DFT results

monoclinic Sr$_2$Zn$_2$Sb$_3$ [C2/m, no. 12]; r2SCAN+rVV10; NN Zn–Sb separation: 2.69 Å; NN Sr–Sb separation: 3.27 Å
orthorhombic TlAtCl$_4$ [Fddd, no. 70]; r2SCAN+rVV10; m*$_h$,∥c: 1.5 m_e; hole eff. mass (b direction): 3.3 m_e; hole effective mass along the a axis: 5.8 m_e